Calculated properties

We ran r2SCAN on Ca2(BF4)3Cl (space group C2221) and found that its density is 2.32 g/cm³, its energy above competing phases is 57 meV/atom and its cohesive energy is 5.26 eV/atom.
We ran r2SCAN+rVV10 on bromine monofluoride (space group No. 36) and found that its density is 3.74 g/cm³, its energy above competing phases is 171 meV/atom and its cohesive energy is 1.65 eV/atom.